Simulation summary

compound & symmetry & functional & remark & mixing energy relative to In3P2As and In3Sb2As in the P3m1 structure [meV atom⁻¹] \\
\hline
In3SbPAs & P3m1 & LDA & doubtful: the cell and its end members may not have kept one structure & 24.59 \\